{"compound": "Pd₆Ge₂Te", "space_group": "#189", "method": "r2SCAN+rVV10", "average volume per atom [Å³ per atom]": 15.8}
{"compound": "orthorhombic yttrium molybdate", "space_group": "#60", "system": "H in an interstitial position", "method": "r2SCAN, against HSE06's band edges", "acceptor level above the VBM [eV]": 4.80, "formation energy of H_i⁺ at the VBM relative to H₂ gas [eV]": -2.39}
{"compound": "InGa₂As₃", "space_group": "#36", "method": "the study of doping limits (r2SCAN+rVV10, against HSE06's band edges)", "p-type doping limit relative to the valence band maximum [eV]": -0.95, "n-type pinning energy below the CBM [eV]": -0.48}
{"compound": "LaBi₂CuO₄Br₂", "space_group": "#21", "method": "HSE06 hybrid DFT", "calculated band-gap energy [eV]": 2.21}